compound; symmetry; system; functional; remark; result
ZnO; -; Li_Zn-Vac_O pair, charge 0, spin 1/2, about Cs symmetry, nucleus: Zn with 3 O at 1.94 to 1.95 Å, with the most spin, mean of 2 alike; HSE; this charge is never the stable one; "quadrupole coupling constant of ⁶⁷Zn 36.7 MHz; η 0.08; spin density integrated over the atom's Voronoi cell 0.201 electrons; s-projected spin magnetization within the atom's PAW sphere 0.029 electrons; l = 1 component of the spin population in the atom's PAW sphere 0.034 electrons; integrated d spin density inside the atomic PAW sphere 0.006 electrons"
ZnGaInO4; P2/m; W_In-Vac_In pair, Ga and Zn ordered in rows, charge -1, spin 1/2, on the In site with 6 O at a mean 2.19 Å and the In site with 6 O at a mean 2.19 Å, about C1 symmetry, nucleus: Zn with 4 O at 1.96 to 2.03 Å, 3.58 Å from the atom with the most spin; PBEsol on HSE06 geometries; sensitive to the k-mesh; "quadrupole coupling constant of ⁶⁷Zn 7.89 MHz; spin density integrated over the atom's Voronoi cell 0.002 electrons"
beta-Ga2O3; C2/m; Fe_Ga-Zn_Ga pair, charge 0, spin 2, on the Ga site with 4 O at a mean 1.84 Å and the Ga site with 6 O at a mean 2.00 Å, about C1 symmetry, nucleus: Zn with 4 O at 1.90 to 2.03 Å, part of the defect, 3.37 Å from the atom with the most spin; HSE; -; "quadrupole coupling constant of ⁶⁷Zn 22.6 MHz; η 0.32; spin density integrated over the atom's Voronoi cell 0.003 electrons; s-projected spin magnetization within the atom's PAW sphere 0.002 electrons; l = 1 component of the spin population in the atom's PAW sphere 0.002 electrons; integrated d spin density inside the atomic PAW sphere -0.001 electrons"
AlN; -; Mg_Al-Zn_Al pair, charge -1, spin 1/2, about Cs symmetry, nucleus: Zn with 4 N at 1.97 to 2.11 Å, part of the defect, 2.11 Å from the atom with the most spin; DD-PBE0 on HSE06 geometries; -; "quadrupole coupling constant of ⁶⁷Zn 39.7 MHz; spin density integrated over the atom's Voronoi cell 0.050 electrons"
corundum (Al2O3); -; Zn_Al-Zn_Al pair, charge +1, spin 3/2, about C1 symmetry, nucleus: Zn with 6 O at 1.92 to 2.08 Å, part of the defect, 1.99 Å from the atom with the most spin; r²SCAN on HSE06 geometries; the ground state is unsure; "quadrupole coupling constant of ⁶⁷Zn -13.4 MHz; spin density integrated over the atom's Voronoi cell 0.170 electrons"
GaN; -; Fe_Ga-Zn_Ga pair, charge -1, spin 5/2, about Cs symmetry, nucleus: Zn with 4 N at 2.02 to 2.03 Å, part of the defect, 3.17 Å from the atom with the most spin; PBEsol on HSE06 geometries; -; "quadrupole coupling constant of ⁶⁷Zn 4.49 MHz; spin density integrated over the atom's Voronoi cell 0.021 electrons"